First-principles data

Task: estimate the DFT-r2SCAN result for the (201) face of Nb4SiZn (space group No. 124).
Answer: vacuum work function 3.94 eV